DFT results

A (001)-oriented surface of V4SiSe8 [#216] (14.9 Å film) was studied in PET-OMat-S (machine-learned potential), where its surface energy equals 0.19 J m-2.
Within DFT (PBEsol), a (100)-oriented surface of Sc5NO5 [#12] (4.7 Å film) is found to have a surface energy of 2.65 J m-2.
A (001)-oriented surface of HfTaSi [#139] (7.2 Å film) was studied in DFT (PBEsol), where its surface energy equals 2.07 J m-2.
Within r2SCAN meta-GGA, a (11-20)-oriented surface of Zr2W2C3 [#166] (7.8 Å film) (remark: doubtful: the cells may differ in a second way, such as a distortion that only some of them made, so their differences needn't come from the stated change) is found to have a surface energy of 3.03 J m-2.
A (11-20)-oriented surface of Co2NiAl [#160] (5.1 Å film) was studied in r2SCAN meta-GGA, where its surface energy equals 2.02 J m-2.
Within HSE06 hybrid DFT, the (100) surface of GaAl3BAs5 [Imm2] (7.7 Å film) is found to have a surface energy of 0.73 J m-2.
A (001)-oriented surface of YbNiGa [#62] (11.0 Å film) was studied in r2SCAN meta-GGA, where its surface energy equals 1.39 J m-2.
Within DFT (PBEsol), a (110)-oriented surface of Y2ZnIn [#225] (10.3 Å film) is found to have a surface energy of 1.13 J m-2.
Within DFT-LDA, the (11-20) surface of VMo2C2 [R-3m] (8.9 Å film) (remark: doubtful: it includes the strain energy of another functional's geometry) is found to have a surface energy of 3.50 J m-2.
A (100)-oriented surface of Eu2CN2Cl2 [#12] (14.2 Å film) was studied in HSE12 (remark: doubtful: it includes the strain energy of another functional's geometry), where its surface energy equals 0.76 J m-2.
A (110)-oriented surface of NbO-type WN (3.9 Å film) was studied in DFT (PBEsol), where its surface energy equals 3.99 J m-2.
A (001)-oriented surface of NbAu2 [#63] (12.0 Å film) was studied in r²SCAN+SOC (remark: doubtful: it includes the strain energy of another functional's geometry), where its surface energy equals 1.16 J m-2.
Within DFT-LDA, a (101)-oriented surface of MgHf4Zr5 [#123] (9.3 Å film) (remark: doubtful: it includes the strain energy of another functional's geometry) is found to have a surface energy of 2.02 J m-2.
Within r2SCAN meta-GGA, a (010)-oriented surface of PtSn4-type IrSn4 (17.2 Å film) is found to have a surface energy of 0.66 J m-2.
Within r²SCAN+SOC, a (11-20)-oriented surface of NaSe [#194] (11.6 Å film) (remark: doubtful: it includes the strain energy of another functional's geometry) is found to have a surface energy of 0.39 J m-2.
A (10-11)-oriented surface of ZrTa2Ir2Ga2 [#166] (3.7 Å film) was studied in DFT (PBEsol), where its surface energy equals 2.25 J m-2.
Within HISS, a (100)-oriented surface of InAlAsSb [#59] (22.5 Å film) (remark: doubtful: it includes the strain energy of another functional's geometry) is found to have a surface energy of 0.22 J m-2.
A (010)-oriented surface of Au8Ag3Al2 [#65] (22.4 Å film) was studied in MACE-MPA-0 (machine-learned potential), where its surface energy equals 0.94 J m-2.
The (010) surface of Cs2Sb [Pnma] (9.5 Å film) was studied in N12 (remark: doubtful: it includes the strain energy of another functional's geometry), where its surface energy equals 0.17 J m-2.
The (100) surface of UAs2 [P4/nmm] (9.8 Å film) was studied in DFT-LDA (remark: doubtful: it includes the strain energy of another functional's geometry), where its surface energy equals 1.64 J m-2.
Within PET-OMat-S (machine-learned potential), a (10-11)-oriented surface of Ir3Co2 [#166] (6.9 Å film) is found to have a surface energy of 2.60 J m-2.
Within r2SCAN meta-GGA, the (001) surface of Y2Pt [Pnma] (13.1 Å film) is found to have a surface energy of 1.03 J m-2.
A (100)-oriented surface of Mg2ScZn [#139] (4.5 Å film) was studied in DFT-LDA (remark: doubtful: it includes the strain energy of another functional's geometry), where its surface energy equals 1.11 J m-2.
A (110)-oriented surface of LuPo [#225] (13.0 Å film) was studied in r²SCAN+SOC (remark: doubtful: it includes the strain energy of another functional's geometry), where its surface energy equals 0.46 J m-2.
A (110)-oriented surface of Heusler ScPd2Al (6.7 Å film) was studied in r²SCAN+SOC (remark: doubtful: it includes the strain energy of another functional's geometry), where its surface energy equals 1.37 J m-2.
Within MACE-MPA-0 (machine-learned potential), a (110)-oriented surface of Zr2Ru3PdSi3 [#38] (3.5 Å film) is found to have a surface energy of 2.15 J m-2.
The (10-10) surface of Mg3La3AuIn2 [P-62m] (6.6 Å film) was studied in HSE03 (remark: doubtful: it includes the strain energy of another functional's geometry), where its surface energy equals 1.04 J m-2.
A (010)-oriented surface of In3Ga2PAs4 [#8] (4.2 Å film) was studied in r2SCAN meta-GGA, where its surface energy equals 0.51 J m-2.
The (10-10) surface of YCu3Ga2 [P63/mmc] (3.5 Å film) was studied in r2SCAN meta-GGA, where its surface energy equals 1.46 J m-2.
Within r2SCAN meta-GGA, a (100)-oriented surface of LaRhGeO [#129] (8.2 Å film) is found to have a surface energy of 1.36 J m-2.
Within r2SCAN meta-GGA, the (110) surface of La2PAs [P4/mmm] (6.0 Å film) is found to have a surface energy of 0.63 J m-2.
Within WC, the (110) surface of TiTe4 [P4/mcc] (9.1 Å film) (remark: doubtful: it includes the strain energy of another functional's geometry) is found to have a surface energy of 0.24 J m-2.